RhTeS2 in C2/m, biaxial ε_∥ = +0.8%, (001) plane by GGA-PBEsol → theoretical band gap 0.00 eV